Calculated properties

At the r2SCAN on r2SCAN+rVV10 geometries level, a C atom (bonded to 3 H and C) of intact adsorbed Si(nPr)(OMe)3 on clean (110) surface of molybdenum (at a coverage of 0.65/nm²) (remark: at best metastable, as a reacted form is lower) shows a Bader charge on C in the ground state of -0.03 e.
According to r2SCAN on r2SCAN+rVV10 geometries, a C atom (in a molecule with no bond to the surface; bonded to 3 H and C; one of 3 alike) of intact adsorbed GaEt3 on H_fcc/Ru(0001) at θ_H = 1 (at a coverage of 0.99/nm²) has a Bader charge on C in the ground state of 0.09 e, a C Bader charge (core-hole state, incl. hole charge) of -1.08 e and a screening electrons gained by the adsorbate with the core hole (Bader count, which overstates charge transfer) of 0.21.
According to r2SCAN on r2SCAN+rVV10 geometries, a C atom (bonded to H, 2 C and O) of intact adsorbed iPrOH on clean (110) surface of tantalum (at a coverage of 0.81/nm²) (remark: at best metastable, as a reacted form is lower) has a Bader charge on C in the ground state of 0.31 e, a C Bader charge (core-hole state, incl. hole charge) of -0.71 e and a screening electrons gained by the adsorbate with the core hole (Bader count, which overstates charge transfer) of 0.58.
According to r2SCAN on r2SCAN+rVV10 geometries, a C atom (bonded to 3 H and N; 2.3 Å above the adsorbate-free surface's top heavy atom) of intact adsorbed HfCp(NMe2)3 on beta-Ga2O3 (010) (clean surface) (at a coverage of 0.73/nm²) (remark: the surface is metastable, as it has a lower form; partly dissociated, with a bond stretched by over 18%; a bond of the surface opens) has a Bader charge on C in the ground state of 0.23 e, a C Bader charge (core-hole state, incl. hole charge) of -0.84 e and a screening electrons gained by the adsorbate with the core hole (Bader count, which overstates charge transfer) of 0.17.
According to r2SCAN on r2SCAN+rVV10 geometries, a C atom (in CO; bonded to O, and to O of the surface) of reacted Cr(CO)6 (split into C4CrO4 (on Ir), CO2 (with O from the slab, with no bond to the surface) and CO (on Ir)) on (2×2) phase of fcc-site O on Ir(111) at 1/4 ML coverage (at a coverage of 0.98/nm²) (remark: other products may be lower) has a Bader charge on C in the ground state of 2.23 e, a C Bader charge (core-hole state, incl. hole charge) of 0.94 e and a screening electrons gained by the adsorbate with the core hole (Bader count, which overstates charge transfer) of 1.59.
At the r2SCAN on r2SCAN+rVV10 geometries level, a C atom (bonded to 2 H, N and C; C-N 1.46 Å, C-C 1.53 Å; one of 3 alike) of intact adsorbed Hf(NEtMe)4 on α-cristobalite SiO2(101) with 4.9 F per nm² (coverage 0.61 per nm²) shows a Bader charge on C in the ground state of 0.41 e, a C Bader charge (core-hole state, incl. hole charge) of -0.74 e and a screening electrons gained by the adsorbate with the core hole (Bader count, which overstates charge transfer) of 0.07.
At the r2SCAN on r2SCAN+rVV10 geometries level, a C atom (bonded to H and 2 C, and to Ge of the surface) of intact adsorbed RuCp2 on bare Ge(100), with buckled dimers (p(2×2)) (coverage 0.78 per nm²) (remark: partly dissociated, with a bond stretched by over 18%) shows a Bader charge on C in the ground state of -0.25 e, a C Bader charge (core-hole state, incl. hole charge) of -1.12 e and a screening electrons gained by the adsorbate with the core hole (Bader count, which overstates charge transfer) of 0.50.
At the r2SCAN on r2SCAN+rVV10 geometries level, a C atom (bonded to 3 H and C) of intact adsorbed RuCpEt(CO)2 on HfO2(-111) (monoclinic, hydroxylated, 2.3 terminal OH nm⁻² + 2.3 bridging OH nm⁻²) (at a coverage of 0.76/nm²) shows a Bader charge on C in the ground state of 0.01 e, a C Bader charge (core-hole state, incl. hole charge) of -1.09 e and a screening electrons gained by the adsorbate with the core hole (Bader count, which overstates charge transfer) of 0.09.
At the r2SCAN on r2SCAN+rVV10 geometries level, a C atom (in CH3; bonded to 3 H, and to Si of the surface) of reacted ZnMe2 (split into CH3Zn (on Ge) and CH3 (on Si)) on H:Si0.5Ge0.5(100)-(2×1) with both atoms of every dimer singly H-terminated (at a coverage of 0.82/nm²) (remark: one random arrangement of the alloy; other products may be lower) shows a Bader charge on C in the ground state of -0.70 e, a C Bader charge (core-hole state, incl. hole charge) of -1.41 e and a screening electrons gained by the adsorbate with the core hole (Bader count, which overstates charge transfer) of 0.30.
At the r²SCAN level, C bound to the Mo vacancy in Mo3Si (trimolybdenum silicide) [Pm-3n] (C coordination: 1 Si + 5 Mo) shows a C Bader charge of -1.52 e and a C Bader volume of 11.4 Å3.
According to r2SCAN on r2SCAN+rVV10 geometries, a C atom (in C6H15O3Ti; bonded to 3 H and C; one of 4 alike) of the adsorbed product of the step O-Ti(OiPr)3* + H2O → O-Ti(OH)(OiPr)2* + iPrOH (earlier: Ti(OiPr)4 binds at O-H and loses OiPr as iPrOH) on amorphous InGaZnO4 surface at a coverage of 6.9 OH per nm² (at a coverage of 0.86/nm²) (remark: one small patch, and a learned potential made the glass; the surface is metastable, as it has a lower form; the product may have lower forms) has a Bader charge on C in the ground state of -0.02 e, a C Bader charge (core-hole state, incl. hole charge) of -1.11 e, a screening electrons gained by the adsorbate with the core hole (Bader count, which overstates charge transfer) of 0.15 and a highest minus lowest initial-state C 1s core-level shift (CLS) among like atoms of 0.16 eV.
According to r2SCAN on r2SCAN+rVV10 geometries, a C atom (bonded to 3 F, and to Si of the surface) of intact adsorbed CF3 on clean C54-TiSi2(001) (at a coverage of 0.64/nm²) (remark: the thin slab distorts; the surface is metastable, as it has a lower form) has a Bader charge on C in the ground state of 1.17 e, a C Bader charge (core-hole state, incl. hole charge) of 0.57 e and a screening electrons gained by the adsorbate with the core hole (Bader count, which overstates charge transfer) of 0.63.
At the r2SCAN on r2SCAN+rVV10 geometries level, a C atom (bonded to H and 2 C) of intact adsorbed hexafluoroacetylacetone (enol) on clean (111) surface of aluminum (at a coverage of 0.91/nm²) shows a Bader charge on C in the ground state of -0.02 e, a C Bader charge (core-hole state, incl. hole charge) of -1.25 e and a screening electrons gained by the adsorbate with the core hole (Bader count, which overstates charge transfer) of 0.59.
At the r2SCAN on r2SCAN+rVV10 geometries level, a C atom (bonded to 3 H and N; one of 8 alike) of intact adsorbed Hf(NMe2)4 on a-Si2N2O with 1.7 NH2/nm², 3.4 OH/nm² and 3.4 NH/nm² (at a coverage of 0.85/nm²) (remark: one small patch, and a learned potential made the glass; the surface is metastable, as it has a lower form) shows a Bader charge on C in the ground state of 0.37 e, a C Bader charge (core-hole state, incl. hole charge) of -0.74 e, a screening electrons gained by the adsorbate with the core hole (Bader count, which overstates charge transfer) of 0.08 and a highest minus lowest initial-state C 1s core-level shift (CLS) among like atoms of 0.29 eV.
At the r2SCAN on r2SCAN+rVV10 geometries level, a C atom (in C9H17HfN2; bonded to H, 2 C and Hf; one of 5 alike) of reacted HfCp(NMe2)3 (split into C9H17FHfN2 (with F from the slab, with no bond to the surface) and C2H6N (on Si)) on Si(100)-(2×1) with the dangling bond of every dimer atom saturated by one F (at a coverage of 0.85/nm²) (remark: other products may be lower) shows a Bader charge on C in the ground state of -0.18 e, a C Bader charge (core-hole state, incl. hole charge) of -1.26 e, a screening electrons gained by the adsorbate with the core hole (Bader count, which overstates charge transfer) of 0.12 and a highest minus lowest initial-state C 1s core-level shift (CLS) among like atoms of 0.08 eV.
At the r²SCAN level, the Ge_Si–As_Si complex in 4H-carborundum (4H polytype, charge +1, on the Si site with 4 C at 1.88 to 1.89 Å and the Si site with 4 C at 1.89 to 1.90 Å, atom: C with 2 Si at 1.89 Å, 1 As at 1.91 Å and 1 Ge at 1.98 Å, 1.9 Å from the defect) shows a ground-state Bader charge of C of -2.00 e and a C Bader charge variation ΔQ with respect to the perfect lattice of 0.77 e.